Calculated properties

HSE06 predicts that Rh2Pt4In7Sn (Pm) (-1.6% uniaxial strain along [100]) has a computed band gap of 0.0 eV. PBEsol gives Ba3SrRh2O9 (P-3m1) a volume of 15 Å³ per atom.